Simulation summary

We ran a hydrogen-like model (on r²SCAN's band mass) on As-site Te in chalcopyrite ZnGeAs₂ (remark: a hydrogen-like estimate) and found that its deepest defect transition level measured from the nearer of the VBM and CBM (HSE06) is 0.00 eV and its Te donor level below the conduction band minimum (HSE06) is 0.00 eV.